Simulation summary

Formula	Symmetry	System	Method	Result
SrPtNiGa2	P4/nmm, No. 129	-	MS1	electronic density of states near the Fermi level (within about 0.4 eV) 0.506 states/eV per atom
MnPd9Au2	P4/mmm, No. 123	Ni substitutional on Au, 1 of 8 replaced	r²SCAN+rVV10	electronic density of states near the Fermi level (within about 0.4 eV) 0.900 states/eV per atom; spin polarization P close to the Fermi level -18.97 %; total magnetization of the cell 27.13 μ_B; maximum atom-resolved spin moment 4.264 μ_B